Simulation summary

compound & system & theory & remark & result \\
\hline
bare tetragonal SrTiO3(001), SrO-ended & ordered monolayer of the amine C8H19N (R-NH2 → RNH2*, R = octyl), packing density 3.3 molecules/nm², 1 per supercell & BEEF-vdW on rev-vdW-DF2 geometries & this kind of calculation missed its lab check; such changes were mostly too negative & change in work function on coating (the step in the vacuum level, with no band bending) 0.20 eV \\
bare NiAl(110) & ordered monolayer of the thiol C6HF5S (R-SH → RS* + ½ H2, R = pentafluorophenyl), 4.33 molecules per nm², 2 per cell & optB88-vdW on rev-vdW-DF2 geometries & this kind of calculation missed its lab check; such changes were mostly too negative; noisy by about 0.05 eV & change in work function on coating 0.16 eV \\
bare (100) surface of TiN & ordered monolayer of the thiol C8H18S (R-SH → RS* + ½ H2, R = octyl), packing density 3.2 molecules/nm², 2 per supercell & optB88-vdW on rev-vdW-DF2 geometries & this kind of calculation missed its lab check; such changes were mostly too negative; noisy by about 0.05 eV & change in work function on coating 0.85 eV \\
bare (110) surface of RuAl & ordered monolayer of the carboxylic acid C12H24O3 (R-COOH → RCOO* + ½ H2, R = 11-hydroxyundecyl), packing density 5.32 molecules/nm², 2 per supercell & r2SCAN+rVV10 on rev-vdW-DF2 geometries & this kind of calculation missed its lab check; r2SCAN+rVV10's magnetism here may be an artefact; such changes were mostly too negative & change in work function on coating -0.85 eV \\
bare Nb(110) substrate & ordered monolayer of the carboxylic acid C11H5F17O2 (R-COOH → RCOO* + ½ H2, R = 1H,1H,2H,2H-perfluorodecyl), packing density 2.61 molecules/nm², 1 per supercell & r2SCAN+rVV10 on rev-vdW-DF2 geometries & this kind of calculation missed its lab check; such changes were mostly too negative; a carboxylate has bent over, and binds through its carbon too & change in work function on coating -0.09 eV \\
bare Au(111) substrate & ordered monolayer of the alcohol C18H38O (R-OH → RO* + ½ H2, R = octadecyl), packing density 5.49 molecules/nm², 2 per supercell & rev-vdW-DF2 & this kind of calculation missed its lab check; such changes were mostly too negative; without the herringbone reconstruction & change in work function on coating -0.76 eV \\
clean rutile SnO2 (110) surface & ordered monolayer of the thiol C11H24OS (R-SH → RS* + H*, R = 11-hydroxyundecyl, H* on a surface anion), packing density 3.11 molecules/nm², 2 per supercell & rev-vdW-DF2 & this kind of calculation missed its lab check; sensitive to the slab's thickness; such changes were mostly too negative & change in work function on coating (the step in the vacuum level, with no band bending) -1.48 eV \\
bare Ni(111) substrate & ordered monolayer of the thiol C11H24OS (R-SH → RS* + ½ H2, R = 11-hydroxyundecyl), packing density 3.85 molecules/nm², 1 per supercell & BEEF-vdW on rev-vdW-DF2 geometries & this kind of calculation missed its lab check; such changes were mostly too negative & change in work function on coating -1.35 eV \\
pristine (001) facet of monoclinic-phase WO3 & ordered monolayer of the carboxylic acid C12H25NO2 (R-COOH → RCOO* + H*, R = 11-aminoundecyl, H* on a surface anion), packing density 3.69 molecules/nm², 2 per supercell & rev-vdW-DF2 & this kind of calculation missed its lab check; such changes were mostly too negative; protons moved, so the layer isn't quite the equation's product & change in work function on coating (the step in the vacuum level, with no band bending) -1.82 eV \\
bare (10-10) surface of AlN & ordered monolayer of the thiol C11H24OS (R-SH → RS* + H*, R = 11-hydroxyundecyl, H* on a surface anion), packing density 3.24 molecules/nm², 1 per supercell & r2SCAN+rVV10 on rev-vdW-DF2 geometries & this kind of calculation missed its lab check; such changes were mostly too negative & change in work function on coating (the step in the vacuum level, with no band bending) -1.70 eV \\
uncoated wurtzite-phase ZnO (10-10) & ordered monolayer of the amine C12H27N (R-NH2 → RNH2*, R = dodecyl), packing density 4.47 molecules/nm², 3 per supercell & r2SCAN+rVV10 on rev-vdW-DF2 geometries & this kind of calculation missed its lab check; such changes were mostly too negative & change in work function on coating (the step in the vacuum level, with no band bending) -2.62 eV \\
bare Ru(10-10) & ordered monolayer of the thiol C4H10S (R-SH → RS* + ½ H2, R = butyl), 3.49 molecules per nm², 2 per cell & rev-vdW-DF2 & this kind of calculation missed its lab check; such changes were mostly too negative & change in work function on coating -1.35 eV \\
hydroxylated (0001) surface of α-Al2O3 with a bridging OH coverage of 15.3 per nm² & ordered monolayer of the aminosilane C10H12F5NSi (O-H* + R-SiMe2(NMe2) → O-SiMe2R* + HNMe2, R = pentafluorophenyl), packing density 3.41 molecules/nm², 2 per supercell & BEEF-vdW on rev-vdW-DF2 geometries & this kind of calculation missed its lab check; such changes were mostly too negative; includes a rearrangement of the surface & change in work function on coating (the step in the vacuum level, with no band bending) 2.88 eV \\
bare Ta(110) & ordered monolayer of the thiol C6HF5S (R-SH → RS* + ½ H2, R = pentafluorophenyl), 3.26 molecules per nm², 2 per cell & rev-vdW-DF2 & this kind of calculation missed its lab check; such changes were mostly too negative; a ring has leant over, and binds through its carbons & change in work function on coating 0.48 eV \\
bare θ-TaN(0001), ending in Ta & ordered monolayer of the phosphonic acid C6H7O3P (R-PO(OH)2 → RPO3H* + ½ H2, R = phenyl), 4.48 molecules per nm², 2 per cell & r2SCAN+rVV10 on rev-vdW-DF2 geometries & this kind of calculation missed its lab check; such changes were mostly too negative; a packing with broken molecules is lower, so the layer may not last & change in work function on coating -3.49 eV \\
bare GaN(10-10) & ordered monolayer of the thiol C6H5F9S (R-SH → RS* + H*, R = 1H,1H,2H,2H-perfluorohexyl, H* on a surface anion), 2.43 molecules per nm², 2 per cell & rev-vdW-DF2 & this kind of calculation missed its lab check; such changes were mostly too negative & change in work function on coating (the step in the vacuum level, with no band bending) -0.05 eV \\
clean rutile TiO2 (110) surface & ordered monolayer of the thiol C11H22S (R-SH → RS* + H*, R = undec-10-enyl, H* on a surface anion), packing density 3.49 molecules/nm², 2 per supercell & rev-vdW-DF2 & this kind of calculation missed its lab check; sensitive to the slab's thickness; such changes were mostly too negative; protons moved, so the layer isn't quite the equation's product & change in work function on coating (the step in the vacuum level, with no band bending) -1.02 eV \\
H-passivated diamond(111) surface, with every outermost C atom capped by one H & ordered monolayer of the alkene C12H7F17 (C-H* + R-CH=CH2 → C-CH2CH2R*, R = 1H,1H,2H,2H-perfluorodecyl), packing density 3.04 molecules/nm², 1 per supercell & optB88-vdW on rev-vdW-DF2 geometries & this kind of calculation missed its lab check; such changes were mostly too negative & change in work function on coating (the step in the vacuum level, with no band bending) 0.55 eV \\
clean rutile GeO2 (110) surface & ordered monolayer of the phosphonic acid C4H11O3P (R-PO(OH)2 → RPO3H* + H*, R = butyl, H* on a surface anion), packing density 2.8 molecules/nm², 1 per supercell & r2SCAN+rVV10 on rev-vdW-DF2 geometries & this kind of calculation missed its lab check; sensitive to the slab's thickness; such changes were mostly too negative & change in work function on coating (the step in the vacuum level, with no band bending) -2.42 eV \\
bare Ir(111) substrate & ordered monolayer of the thiol C12H10S (R-SH → RS* + ½ H2, R = biphenyl-4-yl), packing density 4.49 molecules/nm², 2 per supercell & BEEF-vdW on rev-vdW-DF2 geometries & this kind of calculation missed its lab check; such changes were mostly too negative & change in work function on coating -2.01 eV \\
bare Pt(111) substrate & ordered monolayer of the carboxylic acid C13H26O2 (R-COOH → RCOO* + ½ H2, R = dodecyl), packing density 4.28 molecules/nm², 2 per supercell & rev-vdW-DF2 & this kind of calculation missed its lab check; such changes were mostly too negative & change in work function on coating -2.08 eV \\
bare (010) facet of the β polymorph of Ga2O3 & ordered monolayer of the thiol C6H6S (R-SH → RS* + H*, R = phenyl, H* on a surface anion), packing density 1.46 molecules/nm², 1 per supercell & optB88-vdW on rev-vdW-DF2 geometries & this kind of calculation missed its lab check; such changes were mostly too negative & change in work function on coating (the step in the vacuum level, with no band bending) -1.12 eV \\
bare RuO2(110) & ordered monolayer of the carboxylic acid C9H18O2 (R-COOH → RCOO* + H*, R = octyl, H* on a surface anion), 3.4 molecules per nm², 2 per cell & optB88-vdW on rev-vdW-DF2 geometries & this kind of calculation missed its lab check; r2SCAN+rVV10's magnetism here may be an artefact; such changes were mostly too negative; noisy by about 0.05 eV; without spin, though the layer may be magnetic & change in work function on coating -0.83 eV \\
bare Ti(0001) substrate & ordered monolayer of the carboxylic acid C11H5F17O2 (R-COOH → RCOO* + ½ H2, R = 1H,1H,2H,2H-perfluorodecyl), packing density 2.25 molecules/nm², 1 per supercell & rev-vdW-DF2 & this kind of calculation missed its lab check; r2SCAN+rVV10's magnetism here may be an artefact; such changes were mostly too negative; a carboxylate has bent over, and binds through its carbon too; without spin, though the layer may be magnetic & change in work function on coating -0.92 eV \\